Simulation summary

compound & space group & method & result \\
\hline
Rb2CeUS4 & P2/m & r2SCAN+rVV10 & energy of formation -1.94 eV/atom \\
IrSbSe & Pca21 & DFT-r2SCAN & gap slope with pressure -7.5 meV/GPa; calculated gap slope with log volume 1.07 eV; calculated least direct gap slope with log volume 0.26 eV; hydrostatic bulk modulus 143 GPa \\
Zr6CoSb2 & P-62m & DFT-r2SCAN & bulk modulus 122 GPa \\
TaAl12 & Im-3 & DFT-r2SCAN & states at the Fermi level 0.56 per eV per atom \\
monoclinic NaGaBr$_3$ & P2$_1$/m & r2SCAN+rVV10 & mean Bader charge (Na) 0.87 e; mean Bader charge (Ga) 0.99 e; mean Bader charge (Br) -0.62 e \\
tetragonal LaBi$_2$O$_4$Br & P4/mmm & DFT-r2SCAN & electrons per atom (filled shells, La 5d) 1.1; band centre from the valence band top (filled shells, La 5d) -2.61 eV; electrons per atom (filled shells, La 4f) 0.2; band centre from the valence band top (filled shells, La 4f) -1.39 eV; electrons per atom (filled shells, Bi 6s) 1.7; band centre from the valence band top (filled shells, Bi 6s) -8.31 eV \\
orthorhombic Tl$_2$(HF$_2$)F & Immm & r2SCAN+rVV10 & mean Bader basin volume (Tl) 29.4 Å³; mean Bader basin volume (H) 0.9 Å³; mean Bader basin volume (F) 15.9 Å³ \\
monoclinic Na$_2$Sc$_2$TiSe$_6$ & C2/m & r2SCAN shifted to the HSE06 gap & refractive index at 589 nm (perpendicular to the ab plane) 2.97; refractive index at 589 nm (along a) 3.23; refractive index at 589 nm (along b) 3.28 \\
Ca3Be2(HPO4)2(PO4)2·4H2O & P-1 & DFT-r2SCAN & energy of formation -2.22 eV/atom \\
Dy3GaS6 & Cmc21 & DFT-r2SCAN & bulk over shear modulus 2.12; longitudinal sound speed 4.61 km/s; transverse sound speed 2.48 km/s; mean sound speed 2.77 km/s; Debye temperature 291 K; minimum lattice thermal conductivity 0.66 W/(m K) \\
orthorhombic SrYCuTeSe$_2$ & Cmcm & r2SCAN+rVV10 shifted to the HSE06 gap & refractive index at long wavelengths 2.62; electronic permittivity 6.86; refractive index at 589 nm 2.87; birefringence at long wavelengths 0.107; birefringence at 589 nm 0.146; onset of direct absorption at 1 per μm 2.48 eV \\
rhombohedral K$_3$PbIn$_3$Br$_8$ & R$\bar{3}$m & r2SCAN+rVV10 & volume 37.4 Å³/atom \\
trigonal Tl$_3$AgMo$_2$O$_8$ & P$\bar{3}$m1 & DFT-r2SCAN & electron mass (in the ab plane) 2.0 m_e; electron mass (along c) 2.3 m_e \\
monoclinic Ac$_2$MgSnS$_6$ & P2$_1$/c & DFT-r2SCAN & mean Bader basin volume (Mg) 5.7 Å³; mean Bader basin volume (Ac) 24.1 Å³; mean Bader basin volume (Sn) 14.2 Å³; mean Bader basin volume (S) 28.6 Å³ \\
orthorhombic Sr$_2$PtAs$_3$ & Fmmm & r2SCAN+rVV10 & absorption of a small sphere in water (400 to 700 nm) 11 μm²/μm³; absorption of a small sphere in water (700 to 1350 nm) 6.6 μm²/μm³ \\
cubic Y$_4$Sb$_3$ & I$\bar{4}$3d & r2SCAN+rVV10 & shear modulus 36.5 GPa; Young's modulus 93.4 GPa; Poisson ratio 0.28; density 6.17 g/cm³; hydrostatic bulk modulus 69.8 GPa; universal anisotropy index 0.31 \\